{"formula": "TlK2As", "sg": "P21/m", "xc": "r2SCAN+rVV10", "calculated minimum vertical band gap in the presence of SOC [eV]": 0.71}
{"formula": "K2RbGeF8", "sg": "P2/m", "xc": "DFT-r2SCAN", "V_zz at the Rb nucleus [×10²¹ V/m²]": 5.57, "η_Q(Rb)": 0.64, "modulus of the rubidium nuclear quadrupole coupling e²Qq/h [MHz]": 18.0, "maximum rubidium nuclear quadrupole resonance (NQR) frequency [MHz]": 9.58, "V_zz at the K nucleus [×10²¹ V/m²]": -0.89, "η_Q(K)": 0.32}
{"formula": "Ni2CrMo", "sg": "I4/mmm", "xc": "DFT-r2SCAN", "shortest Mo–Cr distance [Å]": 2.55, "nearest-neighbour spacing d(Ni–Ni) [Å]": 2.55}
{"formula": "Li2Ba3Si2", "sg": "Pbcm", "xc": "r2SCAN + SOC", "valence-band spin splitting [meV]": 0.00, "k-linear spin-splitting coefficient of the valence band [eV Å]": 0.00, "energy separation of the spin-split conduction bands [meV]": 0.00, "conduction-band spin-splitting constant α [eV Å]": 0.00}
{"formula": "Sn4Au3Li", "sg": "P63mc", "xc": "DFT-r2SCAN", "imaginary part of the interband dielectric function at 0.5 eV": 74, "imaginary part of the interband dielectric function at 0.75 eV": 91, "imaginary part of the interband dielectric function at 1 eV": 50, "imaginary part of the interband dielectric function at 1.25 eV": 50, "imaginary part of the interband dielectric function at 1.5 eV": 42, "imaginary part of the interband dielectric function at 2 eV": 29}
{"formula": "CuBi2AgO2S2", "sg": "P-4m2", "xc": "DFT-r2SCAN", "energy offset between the first and second valence bands [eV]": 0.44}
{"formula": "In10Ba7", "sg": "R-3m", "xc": "DFT-r2SCAN", "elastic constant C11 [GPa]": 57.4, "elastic constant C12 [GPa]": 15.6, "elastic constant C13 [GPa]": 16.1, "elastic constant C33 [GPa]": 54.4, "elastic constant C44 [GPa]": 14.3, "elastic constant C14 [GPa]": -0.9}
{"formula": "Pt2CaSr7O12", "sg": "R32", "xc": "r2SCAN shifted to the HSE06 gap", "absorption threshold for vertical transitions at α = 1 μm⁻¹ [eV]": 4.23, "calculated absorption threshold measured from the band-gap energy [eV]": 0.19, "absorption threshold for vertical transitions at α = 10 μm⁻¹ [eV]": 4.52, "absorption coefficient at 589 nm from direct transitions [per μm]": 0.00, "theoretical maximum power conversion efficiency of a 0.5 μm thick solar cell from direct absorption [%]": 0.0}
{"formula": "SrAgScSe3", "sg": "C2/m", "xc": "DFT-r2SCAN", "volume per atom [A^3/atom]": 25}
{"formula": "BiInTl", "sg": "P-6m2", "xc": "r2SCAN+rVV10", "400–700 nm absorption cross section per volume of a sphere in water in the small-particle limit [μm²/μm³]": 9.7, "700–1350 nm absorption cross section per volume of a sphere in water in the small-particle limit [μm²/μm³]": 2.8}
{"formula": "InAuSr", "sg": "P-62m", "xc": "DFT-r2SCAN", "imaginary part of the interband dielectric function at 0.5 eV": 52, "imaginary part of the interband dielectric function at 0.75 eV": 51, "imaginary part of the interband dielectric function at 1 eV": 34, "imaginary part of the interband dielectric function at 1.25 eV": 24, "imaginary part of the interband dielectric function at 1.5 eV": 20, "imaginary part of the interband dielectric function at 2 eV": 13}
{"formula": "RhPtF6", "sg": "P-1", "xc": "DFT-r2SCAN", "volume per atom [A^3/atom]": 12}
{"formula": "Al3CuCa4", "sg": "Pmm2", "xc": "DFT-r2SCAN", "ε′(633 nm)": -6.9, "ε_2 at 633 nm": 11}
{"formula": "Li2SmHoTe4", "sg": "P2/m", "xc": "r2SCAN+rVV10 shifted to the HSE06 gap", "remark": "4f levels left out", "calculated absorption threshold measured from the band-gap energy [eV]": 1.24, "absorption threshold for vertical transitions at α = 10 μm⁻¹ [eV]": 2.76, "absorption coefficient at 589 nm from direct transitions [per μm]": 0.12, "theoretical maximum power conversion efficiency of a 0.5 μm thick solar cell from direct absorption [%]": 7.2}
{"formula": "K6NiSi2O8", "sg": "P-1", "xc": "r2SCAN+U", "number of electrons in occupied 2p states per O atom": 5.2, "occupied O 2p band center relative to the valence band maximum [eV]": -2.49}
{"formula": "PtSr2O4", "sg": "Pbam", "xc": "r2SCAN shifted to the HSE06 gap", "zero-frequency electronic refractive index": 2.14, "optical permittivity ε_opt": 4.60, "n(589 nm)": 2.23, "Δn (long-wavelength limit)": 0.216, "birefringence at a wavelength of 589 nm": 0.248, "absorption threshold for vertical transitions at α = 1 μm⁻¹ [eV]": 2.77}
{"formula": "InLa2CaN", "sg": "P4/mmm", "xc": "r2SCAN+rVV10", "avg. Bader vol. (Ca) [Å^3]": 15.0, "avg. Bader vol. (La) [Å^3]": 24.9, "avg. Bader vol. (In) [Å^3]": 47.4, "avg. Bader vol. (N) [Å^3]": 16.8}
{"formula": "Na2NiHfO4", "sg": "P2/m", "xc": "r2SCAN+U shifted to the HSE06 gap", "index of refraction at 589 nm almost perpendicular to the ab-plane": 1.83, "real part of the refractive index for E ∥ b at 589 nm": 1.94, "refractive index for 589 nm light polarised at an angle of 8° to the a-axis": 1.94}
{"formula": "AcNa3S3", "sg": "R-3", "xc": "r2SCAN+rVV10", "in-plane (ab) electron effective mass [mₑ]": 0.40, "electron mass parallel to the c-axis [mₑ]": 0.34}
{"formula": "Tc2SrO8", "sg": "R-3", "xc": "DFT-r2SCAN", "energy offset between the first and second valence bands [eV]": 0.00}
{"formula": "Nb6ScCl18", "sg": "R-3", "xc": "r2SCAN+rVV10", "V_zz at the Sc nucleus [×10²¹ V/m²]": -0.28, "η_Q(Sc)": 0.00, "modulus of the scandium nuclear quadrupole coupling e²Qq/h [MHz]": 1.48, "maximum scandium nuclear quadrupole resonance (NQR) frequency [MHz]": 0.317, "V_zz at the Nb nucleus [×10²¹ V/m²]": -6.50, "η_Q(Nb)": 0.03}
{"formula": "Eu3RbF10", "sg": "Fm-3m", "xc": "DFT-r2SCAN", "V_zz at the Rb nucleus [×10²¹ V/m²]": 0.00}
{"formula": "Zn2Au2Ni", "sg": "C2/m", "xc": "DFT-r2SCAN", "imaginary part of the interband dielectric function at 3 eV": 12, "imaginary part of the interband dielectric function at 5 eV": 6.3}
{"formula": "Ni16Ti7Sc6", "sg": "Fm-3m", "xc": "DFT-r2SCAN", "plasma frequency ω_p [eV]": 1.68, "root-mean-square Fermi velocity [×10⁵ m/s]": 1.99, "resistivity–mean free path product (ρλ) [×10⁻¹⁶ Ω m²]": 40.2}
{"formula": "Ta6CrRu5", "sg": "Cmmm", "xc": "DFT-r2SCAN", "Ta 5d projected DOS at the Fermi level (states/eV per Ta atom)": 0.85, "Cr 3d projected DOS at the Fermi level (states/eV per Cr atom)": 0.34, "Ru 4d projected DOS at the Fermi level (states/eV per Ru atom)": 0.85}
{"formula": "SrCaTiNbO6", "sg": "F-43m", "xc": "r2SCAN+U", "avg. Bader vol. (Sr) [Å^3]": 15.8, "avg. Bader vol. (Ca) [Å^3]": 12.9, "avg. Bader vol. (Ti) [Å^3]": 6.9, "avg. Bader vol. (Nb) [Å^3]": 9.1, "avg. Bader vol. (O) [Å^3]": 13.1}
{"formula": "SnCrLiCl6", "sg": "P-31c", "xc": "r2SCAN+U", "modulus of the chromium nuclear quadrupole coupling e²Qq/h [MHz]": 0.032, "maximum chromium nuclear quadrupole resonance (NQR) frequency [MHz]": 0.018, "V_zz at the Sn nucleus [×10²¹ V/m²]": -1.39, "η_Q(Sn)": 0.00, "V_zz at the Cl nucleus [×10²¹ V/m²]": 12.7, "η_Q(Cl)": 0.61}
{"formula": "Ta3Sc2C4", "sg": "C2/m", "xc": "DFT-r2SCAN", "shortest Ta–C distance [Å]": 2.13, "shortest Sc–C distance [Å]": 2.24}
{"formula": "NiGe64", "sg": "R-3m", "xc": "DFT-r2SCAN", "number of electrons in occupied 3d states per Ni atom": 9.1, "occupied Ni 3d band center relative to the valence band maximum [eV]": -1.51, "number of electrons in occupied 4s states per Ge atom": 1.3, "occupied Ge 4s band center relative to the valence band maximum [eV]": -9.51, "number of electrons in occupied 4p states per Ge atom": 2.7, "occupied Ge 4p band center relative to the valence band maximum [eV]": -4.00}
{"formula": "SnSb4Se7", "sg": "P-3m1", "xc": "r2SCAN+rVV10", "m_h* (ab plane) [mₑ]": 0.33, "hole effective mass along the c axis [mₑ]": 0.24}
{"formula": "WTi5C5", "sg": "C2/m", "xc": "DFT-r2SCAN", "width of the photon-energy range with hyperbolic dispersion [eV]": 0.00, "average interband contribution to Im(ε) in the 800–2500 nm range": 33}
{"formula": "SrMg4Cu2", "sg": "P42/mnm", "xc": "DFT-r2SCAN", "avg. Bader vol. (Sr) [Å^3]": 21.2, "avg. Bader vol. (Mg) [Å^3]": 11.1, "avg. Bader vol. (Cu) [Å^3]": 44.2}